Simulation summary

compound; system; method; remark; barrier height from the separately adsorbed reactants [eV]
the reaction MoH2Cp2* + O* → MoH2(Cp)* + cyclo[CH(O)CHCHCHCH]* on Mo(110) precovered with 11.4 O per nm²; 1.75 nm² cell; rev-vdW-DF2; "this method missed its lab check on clean surfaces' barriers; an adsorbate's ring lies on the surface, and has nearly left its metal; the layer rearranges into a lower form than its reference; the layer has a lower arrangement that the search missed; the barrier may be far too high, as the path may not begin at the reactant's lowest pose; the barrier may be too low, as DFT didn't follow the whole path; DFT didn't follow the whole path"; 2.12
Rh(CH2CHCH2)(CO)2* + H* → Rh(CO)2* + CH3CHCH2* over Rh(111) at an H precoverage of 9.9 per nm²; 1.01 nm² cell; r2SCAN+rVV10//rev-vdW-DF2; "the same calculation in rev-vdW-DF2 missed its lab check on clean surfaces' barriers; the saddle has no imaginary mode on a rigid slab; the barrier may be too low, as DFT didn't follow the whole path; DFT didn't follow the whole path; the saddle is mainly another motion than the bond's breaking; the slab's lower magnetic state isn't used"; 1.64
Ir(CH2CHCH2)3* + O* → Ir(CH2CHCH2)2(CH2CHCH)* + OH* over Ir(111) at an O precoverage of 5.0 per nm²; 1.61 nm² cell; RPBE//rev-vdW-DF2; the barrier may be too high, as the path starts above the reactants' lowest state; 1.32